Compound, System, Functional, Remark, Smallest of the three pseudocubic lattice parameters [angstrom], Second-longest pseudocubic lattice parameter [angstrom], Longest pseudocubic lattice parameter [angstrom]
"monoclinic HfO2 (P21/c) containing P substituents at 12.5% of cation sites, with charge neutrality kept by cation vacancies at 3.12% of cation sites", "fully relaxed, single Hf27P4O64 SQS", r2SCAN meta-GGA, not checked against measurements, 5.123, 5.135, 5.318
Ce-doped monoclinic Hf0.25Zr0.75O2 (P21/c) with 3.12% of cation sites substituted, "fully relaxed, single Zr24Hf7CeO64 SQS", HSE06 hybrid DFT, not checked against measurements, 5.159, 5.200, 5.332
Hf0.5Zr0.5O2:Sc (6.25 cat%) in the monoclinic P21/c phase with compensating V_O on 1.56% of sites, "polar-phase (001) in-plane lattice, ε_∥ = +1%, this phase in its lowest-energy epitaxial orientation, single quasirandom Hf15Zr15Sc2O63 supercell", DFT-LDA, not checked against measurements, 5.046, 5.192, 5.239
HfO2:Sc (6.25 cat%) in the monoclinic P21/c phase with compensating V_O on 1.56% of sites, "polar-phase (111) in-plane lattice, ε_∥ = +3%, this phase in its lowest-energy epitaxial orientation, single quasirandom Hf30Sc2O63 supercell", DFT (PBEsol), not checked against measurements, 4.957, 5.126, 5.313
antipolar orthorhombic (Pbca) Hf0.5Zr0.5O2 with Y on 6.25% of the cation sites and compensating vacancies on 1.56% of the O sites, "stress-free, one quasi-random Hf15Zr15Y2O63 cell", r2SCAN+rVV10, -, 5.029, 5.094, 5.252
"ZrO2, tetragonal, S.G. P42/nmc, cation sites 6.25% Ba and 6.25% W", "fully relaxed, single Zr28Ba2W2O64 SQS", HSE06 hybrid DFT, "not checked against measurements; the tetragonal cell is distorted, and is tetragonal only on average", 5.140, 5.161, 5.252
antipolar o-phase of Hf0.5Zr0.5O2 with space group P 2_1/b 2_1/c 2_1/a (Pbca), "polar-phase (111) in-plane lattice, ε_∥ = +3%, this phase in its lowest-energy epitaxial orientation, single quasirandom Hf16Zr16O64 supercell", r2SCAN meta-GGA, not checked against measurements, 5.103, 5.136, 5.318
tetragonal (P42/nmc) Hf0.5Zr0.5O2 with Ge on 6.25% of the cation sites, "clamped to the polar phase's (111) plane at -2% biaxial strain, in its own lowest orientation, one quasi-random Hf15Zr15Ge2O64 cell", r2SCAN+rVV10, "not checked against measurements; the tetragonal cell is distorted, and is tetragonal only on average", 5.050, 5.058, 5.211
antipolar orthorhombic (Pbca) Hf0.5Zr0.5O2 with La on 6.25% of the cation sites and compensating vacancies on 1.56% of the O sites, "clamped to the polar phase's (111) plane at +3% biaxial strain, in its own lowest orientation, one quasi-random Hf15Zr15La2O63 cell", DFT-LDA, not checked against measurements, 5.093, 5.096, 5.267
"vacancy-compensated Dy-doped Hf0.5Zr0.5O2 in the antipolar Pbca structure, 18.8% Dy on cation sites, 4.69% V_O on O sites", "fully relaxed, single Hf13Zr13Dy6O61 SQS", r2SCAN meta-GGA, not checked against measurements; the antipolar phase is strongly distorted; a more distorted form of the stress-free antipolar phase is lower, 5.115, 5.162, 5.237
Ti-alloyed polar Pca2₁ Hf0.5Zr0.5O2 with Ti on 6.25% of cation sites, "polar-phase (001) in-plane lattice, ε_∥ = +1%, this phase in its lowest-energy epitaxial orientation, single quasirandom Hf15Zr15Ti2O64 supercell", r2SCAN+rVV10, not checked against measurements, 4.999, 5.069, 5.295
tetragonal HfO2 (P42/nmc), "lattice-matched to the polar phase's (101) plane under +1% biaxial strain, in its own preferred orientation by energy", r2SCAN+rVV10, not checked against measurements, 5.048, 5.069, 5.187
"ZrO2, tetragonal, S.G. P42/nmc, 12.5% of cation sites occupied by Ti", "polar-phase (111) in-plane lattice, ε_∥ = -2%, this phase in its lowest-energy epitaxial orientation, single quasirandom Zr28Ti4O64 supercell", DFT-LDA, "not checked against measurements; the tetragonal cell is distorted, and is tetragonal only on average", 5.002, 5.011, 5.130
tetragonal (P42/nmc) HfO2 with In on 6.25% of the cation sites and compensating vacancies on 1.56% of the O sites, "clamped to the polar phase's (111) plane at 0% biaxial strain, in its own lowest orientation, one quasi-random Hf30In2O63 cell", DFT (PBEsol), "not checked against measurements; the tetragonal cell is distorted, and is tetragonal only on average", 5.052, 5.073, 5.180
"ZrO2, tetragonal, S.G. P42/nmc, 12.5% of cation sites occupied by Ge", "fully relaxed, single Zr28Ge4O64 SQS", DFT (PBEsol), "not checked against measurements; the tetragonal cell is distorted, and is tetragonal only on average", 5.030, 5.049, 5.218
"tetragonal (P42/nmc) Hf0.5Zr0.5O2 co-doped with Y on 12.5% and Ce on 6.25% of the cation sites, with compensating vacancies on 3.12% of the O sites", "fully relaxed, single Hf13Zr13Y4Ce2O62 SQS", DFT-LDA, "the tetragonal cell is distorted, and is tetragonal only on average; nearer to cubic than to tetragonal", 5.083, 5.091, 5.097
HfO2 in the antipolar Pbca phase with Sn substituting on 3.12% of cation sites and uncompensated V_O on 1.56% of O sites, "fully relaxed, single Hf31SnO63 SQS", DFT-LDA, not checked against measurements, 4.939, 5.013, 5.184
ZrO2 with the monoclinic P21/c structure and dual cation substitution by Sc (12.5%) and Ta (12.5%), "fully relaxed, single Zr24Sc4Ta4O64 SQS", r2SCAN+rVV10, not checked against measurements, 5.095, 5.199, 5.259
"monoclinic P21/c Hf0.5Zr0.5O2 with 3.12% Ca substitution on the cation sublattice and, on the O sublattice, 1.56% charge-compensating plus 3.12% uncompensated vacancies", "fully relaxed, single Zr16Hf15CaO61 SQS", r2SCAN+rVV10, not checked against measurements, 5.112, 5.198, 5.292
In-doped tetragonal (P42/nmc) ZrO2 with In on 6.25% of cation sites and compensating vacancies on 1.56% of O sites, "fully relaxed, single Zr30In2O63 SQS", DFT-LDA, not checked against measurements, 5.037, 5.039, 5.110
"tetragonal ZrO2 (P42/nmc) whose O sites are 3.12% vacant, uncompensated", "Zr32O62 supercell in its lowest-energy orientation, clamped to the 0% biaxially strained (001) plane of the polar phase", DFT-LDA, not checked against measurements, 5.011, 5.017, 5.212
antipolar Pbca ZrO2 co-doped with 12.5% Y and 6.25% Ti on the cation sublattice and charge-compensated by 3.12% vacancies on the O sublattice, "fully relaxed, single Zr26Y4Ti2O62 SQS", r2SCAN meta-GGA, not checked against measurements, 5.080, 5.141, 5.272
N-doped tetragonal (P42/nmc) HfO2 with N on 3.12% of anion sites and charge-compensating O vacancies on 1.56% of O sites, "Hf32O61N2 supercell in its lowest-energy orientation, clamped to the +2% biaxially strained (111) plane of the polar phase", r2SCAN meta-GGA, "not checked against measurements; the tetragonal cell is distorted, and is tetragonal only on average", 5.080, 5.115, 5.199
"titanium-doped o-HfO2 (Pbcn), dopant content 25% of cation sites", "fully relaxed, single Hf24Ti8O64 SQS", DFT (PBEsol), not checked against measurements, 4.824, 5.113, 5.659
non-polar orthorhombic (Pbcn) HfO2 with Ce on 6.25% of the cation sites, "clamped to the polar phase's (001) plane at -3% biaxial strain, in its own lowest orientation, one quasi-random Hf30Ce2O64 cell", DFT-LDA, not checked against measurements, 4.856, 5.044, 5.715
"monoclinic (P21/c) Hf0.5Zr0.5O2 with Al on 6.25% of the cation sites, Ge on 3.12% of the cation sites and compensating vacancies on 1.56% of the O sites", "stress-free, one quasi-random Zr15Hf14Al2GeO63 cell", r2SCAN+rVV10, not checked against measurements, 5.087, 5.134, 5.309
ZrO2 with the monoclinic P21/c structure and dual cation substitution by La (6.25%) and Nb (6.25%), "polar-phase (001) in-plane lattice, ε_∥ = +2%, this phase in its lowest-energy epitaxial orientation, single quasirandom Zr28La2Nb2O64 supercell", r2SCAN+rVV10, not checked against measurements, 5.179, 5.199, 5.399
"antipolar orthorhombic (Pbca) ZrO2 with La on 12.5% of the cation sites and compensating vacancies on 3.12% of the O sites, with the dopants filling adjacent cation planes in turn, normal to the polar phase's b axis", "stress-free, Zr28La4O62 cell", DFT (PBEsol), not checked against measurements, 5.112, 5.151, 5.279
Ge-alloyed polar Pca2₁ ZrO2 with Ge on 6.25% of cation sites, "polar-phase (111) in-plane lattice, ε_∥ = -1%, this phase in its lowest-energy epitaxial orientation, single quasirandom Zr30Ge2O64 supercell", DFT-LDA, not checked against measurements, 4.977, 4.991, 5.215
"monoclinic (P21/c) ZrO2 with Ce on 12.5% of the cation sites, with the dopants clustered on neighbouring sites", "stress-free, Zr28Ce4O64 cell", HSE06 hybrid DFT, not checked against measurements, 5.206, 5.221, 5.384
tetragonal (P42/nmc) Hf0.5Zr0.5O2 with Ge on 6.25% of the cation sites and uncompensated vacancies on 1.56% of the O sites, "stress-free, one quasi-random Hf15Zr15Ge2O63 cell", DFT (PBEsol), "not checked against measurements; the tetragonal cell is distorted, and is tetragonal only on average", 5.057, 5.058, 5.178
t-phase ZrO2 (P42/nmc) doped with 12.5% La (cation-site basis) and 6.25% F (anion-site basis), "fully relaxed, single Zr28La4O60F4 SQS", DFT-LDA, "not checked against measurements; the tetragonal cell is distorted, and is tetragonal only on average", 5.129, 5.130, 5.170